DFT results

optB86b-vdW predicts that AlAsS3 [C2/m] has a mass density of 3.07 g/cm^3 and a decomposition energy ΔEd (compound minus competing phases) of 42 meV per atom.